According to PET-OMat-S (machine-learned potential), a sheet of VSn2PtS8 (+0.8% biaxial strain in its plane) has a total energy per atom referenced to zero strain of 1.230 meV atom⁻¹ and an average in-plane stress (tensile positive) of 0.646 N/m. According to SevenNet-l3i5 (machine-learned potential), N3NbTa2 (P-6) (-0.75% biaxial strain in the (10-10) plane) has a total energy per atom referenced to zero strain of 1.798 meV atom⁻¹ and an average in-plane stress (tensile positive) of -3.275 GPa. According to RPBE, AlN4ScY2 (R-3m) (+1.5% biaxial strain in the (10-10) plane) (remark: doubtful: it includes the strain energy of another functional's geometry) has a total energy per atom referenced to zero strain of 0.223 meV atom⁻¹. According to DFT (r2SCAN), wurtzite AsGa (-2.4% uniaxial strain along [1-100]) has a total energy per atom referenced to zero strain of 5.211 meV atom⁻¹ and a σ_uniaxial (tensile > 0) of -3.021 GPa.